Computed values

transition-state theory on ωB97M-V//r2SCAN+rVV10 predicts that the reaction [C2H2N3]* + Ru(EtCp)2 → EtCp* + [C2H2N3]Ru(EtCp) (Ru(EtCp)2 = bis(ethylcyclopentadienyl)ruthenium) at a full inhibitor layer of 1,2,4-triazole (bound by triazole + OH* → C2H2N3* + H2O; 3.4 per nm²) on a-SiO2 slab with 4.1 surface OH per nm² (lateral cell area 1.45 nm², under 10 Pa of gas) (remark: not checked against measurements; a higher saddle may lie on the way; from a constrained structure, not a true saddle; one patch of a glass that a learned potential made; the slab has a lower form; with estimated vibrations) has an Arrhenius activation energy at 250 °C, relative to the adsorbed state of 3.38 eV, a base-10 logarithm of the unimolecular rate constant from the adsorbed state in s⁻¹ at 250 °C of -21.5 and a log10 of the reaction probability per surface collision at 250 °C of -32.2. transition-state theory on optB88-vdW//r2SCAN+rVV10 predicts that the reaction Mo(cht)(CO)3 → Mo(cht)(CO)2* + CO (Mo(cht)(CO)3 = tricarbonyl(cycloheptatriene)molybdenum) at a full inhibitor layer of acetylacetone (enol) (bound by Hacac + OH* → C5H7O2* + H2O; 3.6 per nm²), less one molecule per cell, on amorphous Al2O3 with 7.2 OH per nm² (1.11 nm² cell, gas at 10 Pa) (remark: not checked against measurements; a lower path may exist; an unconfirmed saddle; one patch of a glass that a learned potential made; the slab has a lower form; with estimated vibrations) has an Arrhenius activation energy at 250 °C, relative to the adsorbed state of 2.78 eV, a base-10 logarithm of the unimolecular rate constant from the adsorbed state in s⁻¹ at 250 °C of -14.9, a log10 of the backward rate constant (s⁻¹) at 250 °C of 10.3 and a log10 of the reaction probability per surface collision at 250 °C of -25.3. transition-state theory on r2SCAN+rVV10 gives the reaction Mo(PhEt)2 → C16H19Mo* + H* (by C-H scission; Mo(PhEt)2 = bis(ethylbenzene)molybdenum) at a full inhibitor layer of butanethiol (bound by BuSH → C4H9S* + ½ H2; 5.9 per nm²), less one molecule per cell, on clean Mo(110) (lateral cell area 1.54 nm², under 10 Pa of gas) (remark: not checked against measurements; an unconfirmed saddle; with estimated vibrations) an Arrhenius activation energy at 250 °C, relative to the adsorbed state of 1.49 eV, a base-10 logarithm of the Arrhenius A factor for reaction from the adsorbed precursor state in s⁻¹ at 250 °C of 12.5, a base-10 logarithm of the unimolecular rate constant from the adsorbed state in s⁻¹ at 250 °C of -1.9 and a log10 of the backward rate constant (s⁻¹) at 250 °C of 5.8. transition-state theory on optB88-vdW//r2SCAN+rVV10 predicts that the reaction [C8H17S]* + HfCl4 → Cl* + [C8H17S]HfCl3 at a full inhibitor layer of 1-octanethiol (bound by OctSH → C8H17S* + ½ H2; 6.1 per nm²), less one molecule per cell, on bare Cu(111) (1.48 nm² cell, gas at 10 Pa) (remark: not checked against measurements; from a constrained structure, not a true saddle; the products lie above the transition state; the top may be a constrained point on the way into the layer; with estimated vibrations) has an Arrhenius activation energy at 250 °C, relative to the adsorbed state of 1.54 eV, a base-10 logarithm of the unimolecular rate constant from the adsorbed state in s⁻¹ at 250 °C of -2.8 and a log10 of the reaction probability per surface collision at 250 °C of -13.3. transition-state theory on r2SCAN+rVV10 predicts that the reaction C4H7O2* + H2 → nPrCOOH + H* at a full inhibitor layer of butanoic acid (bound by nPrCOOH + NH2* → C4H7O2* + NH3; 4.3 per nm²) on amorphous Si3N4 with 4.3 NH2 and 4.3 NH per nm² (1.16 nm² cell, gas at 10 Pa) (remark: this method missed its lab check on layers' densities and losses; its edge-sharing tetrahedra may be unusually reactive; one patch of a glass that a learned potential made; the slab has a lower form) has an Arrhenius activation energy at 250 °C, relative to the adsorbed state of 1.85 eV, a base-10 logarithm of the Arrhenius A factor for reaction from the adsorbed precursor state in s⁻¹ at 250 °C of 9.9, a base-10 logarithm of the unimolecular rate constant from the adsorbed state in s⁻¹ at 250 °C of -7.9, a log10 of the backward rate constant (s⁻¹) at 250 °C of -0.2, an Arrhenius activation energy for product desorption into the gas phase at 250 °C of 0.75 eV and a log10 A (s⁻¹) for desorption of the gaseous product at 250 °C of 17.6. transition-state theory on ωB97M-V//r2SCAN+rVV10 predicts that the reaction HfCl4 → HfCl3* + Cl* on pristine amorphous HfO2 (lateral cell area 1.19 nm², under 10 Pa of gas) (remark: r2SCAN+rVV10 missed its lab check on sticking probabilities; an unconfirmed saddle; one patch of a glass that a learned potential made; other bonds change too; the adsorbed molecule has a nearly broken bond; with estimated vibrations) has an Arrhenius activation energy at 250 °C, relative to the adsorbed state of 0.08 eV, a base-10 logarithm of the unimolecular rate constant from the adsorbed state in s⁻¹ at 250 °C of 12.4 and a log10(forward TOF / s⁻¹) at 250 °C, without the back reaction of 4.1. transition-state theory on rev-vdW-DF2//r2SCAN+rVV10 gives the reaction HfCl4 → HfCl3* + Cl* at a full inhibitor layer of 3-hexyne (bound by hexyne → C6H9* + ½ H2; 3.2 per nm²), less one molecule per cell, on bare Ru(0001) (1.57 nm² cell, gas at 10 Pa) (remark: not checked against measurements; from a constrained structure, not a true saddle; the top may be a constrained point on the way into the layer; with estimated vibrations) an Arrhenius activation energy at 250 °C, relative to the adsorbed state of 0.39 eV, a base-10 logarithm of the unimolecular rate constant from the adsorbed state in s⁻¹ at 250 °C of 9.2, a log10 of the backward rate constant (s⁻¹) at 250 °C of 3.4 and a log10(forward TOF / s⁻¹) at 250 °C, without the back reaction of -0.8. transition-state theory on rev-vdW-DF2//r2SCAN+rVV10 gives the reaction MoCp2H2 → C10H11Mo* + H* (by C-H scission; MoCp2H2 = bis(cyclopentadienyl)dihydridomolybdenum) at a full inhibitor layer of acetylacetone (enol) (bound by Hacac → C5H7O2* + ½ H2; 2.7 per nm²) on clean W(110) (lateral cell area 1.48 nm², under 10 Pa of gas) (remark: not checked against measurements; the inhibitors move aside, over an unknown barrier; with estimated vibrations) an Arrhenius activation energy at 250 °C, relative to the adsorbed state of 2.50 eV, a base-10 logarithm of the unimolecular rate constant from the adsorbed state in s⁻¹ at 250 °C of -12.0, a log10 of the backward rate constant (s⁻¹) at 250 °C of 6.8 and a log10 of the reaction probability per surface collision at 250 °C of -25.6. transition-state theory on rev-vdW-DF2//r2SCAN+rVV10 predicts that the reaction Hf(NMe2)4 → C8H23HfN4* + H* (by C-H scission, on the surface's metal atoms; Hf(NMe2)4 = tetrakis(dimethylamido)hafnium) at a full inhibitor layer of butanethiol (bound by BuSH → C4H9S* + ½ H2; 5.6 per nm²) on bare TiN(100) slab (lateral cell area 1.78 nm², under 10 Pa of gas) (remark: not checked against measurements; from a constrained structure, not a true saddle; its electronic state is in doubt; the inhibitors move aside, over an unknown barrier; the reference layer relaxed to a lower form; with estimated vibrations) has an Arrhenius activation energy at 250 °C, relative to the adsorbed state of 5.61 eV and a base-10 logarithm of the unimolecular rate constant from the adsorbed state in s⁻¹ at 250 °C of -46.3.